Calculated properties

crystal	case	method	remark	result
the reaction CH3N* → CH2N* + H* on Rh(111)	-	rev-vdW-DF2	-	C-H distance in the transition state (breaking bond) 1.52 Å; magnitude of the transition state's imaginary frequency (rigid slab) 818 cm-1; net Bader charge on the adsorbate in the transition state -0.40 e; zero-point correction to the forward barrier -0.15 eV
CCHC(C)CHO(a) → CCHC(C)CO(a) + H(a) on the Ru(10-11) facet	-	rev-vdW-DF2	-	C-H distance in the transition state (breaking bond) 1.60 Å; magnitude of the transition state's imaginary frequency (rigid slab) 798 cm-1; net Bader charge on the adsorbate in the transition state -1.60 e; zero-point correction to the forward barrier -0.21 eV
surface reaction CH3CH_ads → CH3C_ads + H_ads on TiN(100), N/Ti termination	-	rev-vdW-DF2	-	C-H distance in the transition state (breaking bond) 2.04 Å; magnitude of the transition state's imaginary frequency (rigid slab) 358 cm-1; net Bader charge on the adsorbate in the transition state -0.36 e; zero-point correction to the forward barrier -0.16 eV
the reaction CH3C(CH3)NC(CH3)NC(CH2)CH2* → CH3C(CH2)NC(CH3)NC(CH2)CH2* + H* on Cu(111)	-	rev-vdW-DF2	-	C-H distance in the transition state (breaking bond) 1.59 Å; magnitude of the transition state's imaginary frequency (rigid slab) 949 cm-1; net Bader charge on the adsorbate in the transition state -0.68 e; zero-point correction to the forward barrier -0.20 eV
splitting of chemisorbed CH2CH into adsorbed C2H2 and a hydrogen adatom on Al-terminated Al3Ta(110)	-	rev-vdW-DF2	-	C-H distance in the transition state (breaking bond) 1.62 Å; magnitude of the transition state's imaginary frequency (rigid slab) 682 cm-1; net Bader charge on the adsorbate in the transition state -2.07 e; zero-point correction to the forward barrier -0.16 eV
reaction CH4* → CH3* + H* on Al/Ni-terminated NiAl(110) precovered with 8.5 CH3 per nm²	A = 0.94 nm²	rev-vdW-DF2	the barrier may be too high, as the path starts above the reactants' lowest state	C-H distance in the transition state (breaking bond) 1.58 Å; magnitude of the transition state's imaginary frequency (rigid slab) 1035 cm-1; net Bader charge on the adsorbate in the transition state -0.25 e; zero-point correction to the forward barrier -0.09 eV
reaction (EtCp)* → cyclo[C(CHCH3)CHCHCHCH]* + H* on Al/Ir-terminated IrAl(110)	-	rev-vdW-DF2	-	C-H distance in the transition state (breaking bond) 1.45 Å; magnitude of the transition state's imaginary frequency (rigid slab) 667 cm-1; net Bader charge on the adsorbate in the transition state -0.38 e; zero-point correction to the forward barrier -0.16 eV
Ir(CH2CHCH2)3(a) → Ir(CH2CHCH2)2(CH2CHCH)(a) + H(a) on the Ir(211) facet	-	rev-vdW-DF2	-	C-H distance in the transition state (breaking bond) 1.54 Å; magnitude of the transition state's imaginary frequency (rigid slab) 788 cm-1; net Bader charge on the adsorbate in the transition state -0.24 e; zero-point correction to the forward barrier -0.11 eV
the reaction CH3CCHCCH* → CH2CCHCCH* + H* on Co/Si-terminated CoSi(100)	-	rev-vdW-DF2	-	C-H distance in the transition state (breaking bond) 1.84 Å; magnitude of the transition state's imaginary frequency (rigid slab) 519 cm-1; net Bader charge on the adsorbate in the transition state -1.92 e; zero-point correction to the forward barrier -0.14 eV
conversion of surface-bound cyclo[C(CCH)CHCHCHCHCH] to cyclo[C(CCH)CCHCHCHCH] by O adatoms, with OH* as co-product, on Mo(110)	-	rev-vdW-DF2	-	C-H distance in the transition state (breaking bond) 1.64 Å; H-O distance in the transition state (forming bond) 1.16 Å; magnitude of the transition state's imaginary frequency (rigid slab) 1148 cm-1; net Bader charge on the adsorbate in the transition state -2.85 e; zero-point correction to the forward barrier -0.13 eV
CH3NHCCH2(a) → CH2CNHCH2(a) + H(a) on the Ni(111) facet	-	rev-vdW-DF2	-	C-H distance in the transition state (breaking bond) 1.49 Å; magnitude of the transition state's imaginary frequency (rigid slab) 943 cm-1; net Bader charge on the adsorbate in the transition state -0.40 e; zero-point correction to the forward barrier -0.19 eV
surface reaction CH3CCH2_ads → CH3CCH_ads + H_ads on NiSi(111), Ni/Si termination	-	rev-vdW-DF2	-	C-H distance in the transition state (breaking bond) 2.00 Å; magnitude of the transition state's imaginary frequency (rigid slab) 445 cm-1; net Bader charge on the adsorbate in the transition state -1.90 e; zero-point correction to the forward barrier -0.17 eV
the reaction CH3N(CH3)CH2CHN(CH3)CH3* + O* → CH3N(CH3)CHCHN(CH3)CH3* + OH* on Co(0001)	-	rev-vdW-DF2	-	C-H distance in the transition state (breaking bond) 1.51 Å; H-O distance in the transition state (forming bond) 1.27 Å; magnitude of the transition state's imaginary frequency (rigid slab) 1527 cm-1; net Bader charge on the adsorbate in the transition state -1.08 e; zero-point correction to the forward barrier -0.20 eV
reaction Ni(EtCp)2* → Ni(cyclo[C(CHCH3)CHCHCHCH])(EtCp)* + H* on Ni-terminated δ-Ni2Si(100) (axes b < a < c)	-	rev-vdW-DF2	-	C-H distance in the transition state (breaking bond) 1.54 Å; magnitude of the transition state's imaginary frequency (rigid slab) 739 cm-1; net Bader charge on the adsorbate in the transition state -0.02 e; zero-point correction to the forward barrier -0.12 eV
reaction Ir(acac)(CO)2* → Ir(CH3C(O)CHC(CH2)O)(CO)2* + H* on Si-terminated IrSi(011) (axes b < a < c)	acac: acetylacetonate	rev-vdW-DF2	-	C-H distance in the transition state (breaking bond) 1.53 Å; magnitude of the transition state's imaginary frequency (rigid slab) 733 cm-1; net Bader charge on the adsorbate in the transition state -1.86 e; zero-point correction to the forward barrier -0.14 eV
splitting of chemisorbed CH3CCH3 into adsorbed CH3CCH2 and a hydrogen adatom on Si-terminated NiSi2(111)	-	rev-vdW-DF2	-	C-H distance in the transition state (breaking bond) 1.50 Å; magnitude of the transition state's imaginary frequency (rigid slab) 1008 cm-1; net Bader charge on the adsorbate in the transition state -0.90 e; zero-point correction to the forward barrier -0.17 eV
splitting of chemisorbed CH2CCH into adsorbed CHCCH and a hydrogen adatom on Si-terminated CoSi2(111)	-	rev-vdW-DF2	-	C-H distance in the transition state (breaking bond) 1.61 Å; magnitude of the transition state's imaginary frequency (rigid slab) 832 cm-1; net Bader charge on the adsorbate in the transition state -2.14 e; zero-point correction to the forward barrier -0.18 eV
CH2CH(ads) → CH2C(ads) + H(ads) on Si-terminated C54-phase TiSi2(111)	-	rev-vdW-DF2	-	C-H distance in the transition state (breaking bond) 1.57 Å; magnitude of the transition state's imaginary frequency (rigid slab) 1071 cm-1; net Bader charge on the adsorbate in the transition state -2.08 e; zero-point correction to the forward barrier -0.17 eV
splitting of adsorbed CH3C(C)CH into adsorbed CH2C(C)CH and one hydrogen adatom on the nitrogen-terminated (10-11) plane of epsilon-phase TaN	-	rev-vdW-DF2	-	C-H distance in the transition state (breaking bond) 1.64 Å; magnitude of the transition state's imaginary frequency (rigid slab) 929 cm-1; net Bader charge on the adsorbate in the transition state -1.14 e; zero-point correction to the forward barrier -0.12 eV
reaction NbCp2* → Nb(cyclo[CCHCHCHCH])(Cp)* + H* on Si-terminated NbSi2(10-12)	-	rev-vdW-DF2	-	C-H distance in the transition state (breaking bond) 1.61 Å; magnitude of the transition state's imaginary frequency (rigid slab) 484 cm-1; net Bader charge on the adsorbate in the transition state -0.03 e; zero-point correction to the forward barrier -0.12 eV
the reaction CH3CHCHC* → CH2CHCHC* + H* on Al/Sc-terminated Al3Sc(111)	-	rev-vdW-DF2	-	C-H distance in the transition state (breaking bond) 1.68 Å; magnitude of the transition state's imaginary frequency (rigid slab) 789 cm-1; net Bader charge on the adsorbate in the transition state -2.37 e; zero-point correction to the forward barrier -0.15 eV
the reaction Mo((CH3)3CN)* → Mo(CH3C(CH2)(CH3)N)* + H* on Mo/N-terminated β-Mo2N(001)	-	rev-vdW-DF2	-	C-H distance in the transition state (breaking bond) 1.60 Å; magnitude of the transition state's imaginary frequency (rigid slab) 1031 cm-1; net Bader charge on the adsorbate in the transition state -0.66 e; zero-point correction to the forward barrier -0.16 eV
the reaction CH2CCH* + O* → CHCCH* + OH* on W(110)	-	rev-vdW-DF2	-	C-H distance in the transition state (breaking bond) 1.57 Å; H-O distance in the transition state (forming bond) 1.11 Å; magnitude of the transition state's imaginary frequency (rigid slab) 842 cm-1; net Bader charge on the adsorbate in the transition state -2.16 e; zero-point correction to the forward barrier -0.15 eV
scission of CH3CH2CH3* into CH3CHCH3* and H* on γ-TiAl(110) terminated by Al	-	rev-vdW-DF2	-	C-H distance in the transition state (breaking bond) 1.66 Å; magnitude of the transition state's imaginary frequency (rigid slab) 1272 cm-1; net Bader charge on the adsorbate in the transition state -0.77 e; zero-point correction to the forward barrier -0.20 eV